Calculated properties

aqueous [Pd(C2H3O2)2(H2O)2], square planar, singlet, ligand bound by 2 carboxyl O; ligand, in any protonation state: acetate by ωB97M-V/SMD//B3LYP-D4 with no outer waters -> Pd partial atomic charge (IAO) 1.00 e, mean intrinsic atomic orbital charge per acetate ligand -0.59 e, mean IAO partial charge on the H₂O ligands 0.09 e, q_IAO(most positive H) 0.434 e